{"formula": "cubic Y2O3", "case": "iron-on-yttrium substitution, at the Y site with 6 O neighbors (average distance 2.28 Å), spin moment 5 μB in the 0 charge state and 4 μB in the -1 charge state", "xc": "HSE06", "remark": "such energies were too low in their lab check", "vertical photoluminescence energy for electron capture at charge 0 [eV]": 1.14, "optical ionization energy (vertical) for electron detrapping from charge -1 [eV]": 3.60}
{"formula": "a-Ga-Zn-O (cation ratio Ga:Zn = 1:5)", "case": "O atom (bonded to 4 Zn; 2.94 Å from the defect) at an O vacancy holding one H (charge +1; as H on metal; the missing O was bonded to 1 Ga and 3 Zn; nearest metals Zn at 1.7 Å, Zn at 2.1 Å, Zn at 2.2 Å, Ga at 3.0 Å and Zn at 3.4 Å)", "xc": "LAK on r²SCAN geometries", "remark": "such values missed their lab check; a learned potential made the glass", "¹⁷O quadrupole coupling C_Q (eQV_zz/h) [MHz]": -0.58}
{"formula": "Si(110), with one H on each top Si atom, after replacing 7.2 H per nm² by I", "case": "removal of one surface atom as SiI4(g), 1.25 nm² cell", "xc": "RPBE//r²SCAN+rVV10", "remark": "not checked against measurements; a rebuilt layer, which a real surface needn't reach; an upper bound", "energy cost of removal at the easiest site found, with any ligands abstracted from the surface [eV]": 2.27}
{"formula": "clean (10-10)-oriented GaN surface", "case": "surface Ga atom (bonded to 3 N, and to Cl of the adsorbate; 0.1 Å below the adsorbate-free surface's top heavy atom; one of 2 alike) beside intact adsorbed TiCl4, areal coverage of 1.01 per square nanometer", "xc": "HSE06 ΔSCF on r²SCAN+rVV10 geometries", "remark": "its lab check passed, but had no case like this; partly dissociated, with a bond stretched by over 18%; its calibration, in a metal, may not carry over", "binding energy Eb of the gallium 2p3/2 level with respect to the vacuum level of the surface without adsorbates (calibrated to one measured line) [eV]": 1122.56}
{"formula": "a-InGaZnO (In:Ga:Zn = 2:3:1)", "case": "O atom (bonded to 1 In and 2 Ga; 2.65 Å from the defect) at interstitial H (charge -1; as a hydroxyl; nearest metals In at 2.6 Å, Ga at 2.6 Å, In at 2.7 Å, Ga at 2.8 Å and In at 2.8 Å)", "xc": "HSE06 on r²SCAN geometries", "remark": "such values missed their lab check; a learned potential made the glass; metals trap two of the electrons, and in HSE06 such forms are almost never as stable as charge +1; includes a lasting rearrangement of the glass", "¹⁷O quadrupole coupling C_Q (eQV_zz/h) [MHz]": 5.70}
{"formula": "WCl6 on Si-terminated tetragonal WSi2(112) with 3.2 N(CH3)2 nm⁻² preadsorbed", "case": "slab cell with a surface area of 1.24 nm²", "xc": "rev-vdW-DF2", "remark": "this method missed its lab check on clean surfaces; it may split as it lands; an adsorbed state may be short-lived", "adsorption energy penalty vs. the clean surface (positive = weaker binding) [eV]": 0.13}
{"formula": "Pd2Si", "sg": "P-62m", "case": "In on Pd's site, the lowest of the inequivalent sites", "xc": "RPBE on r²SCAN geometries", "remark": "not checked against measurements", "dissolution energy of In with elemental bulk In and Pd as reference states [eV]": 1.24}
{"formula": "pristine W(110)", "case": "surface W atom (bonded to H and 10 W, and to C of the adsorbate; level with the adsorbate-free surface's top heavy atom) beside the adsorbed product of the step Me* → CH2* + H* (earlier: Me is adsorbed alone), areal coverage of 0.88 per square nanometer", "xc": "PBEsol ΔSCF on r²SCAN+rVV10 geometries", "remark": "its lab check passed, but had no case like this; the product may have lower forms", "W 4f7/2 core-level binding energy relative to EF (calibrated against one experimental peak) [eV]": 31.35, "XPS chemical shift of W 4f7/2 from the substrate component [eV]": -0.05}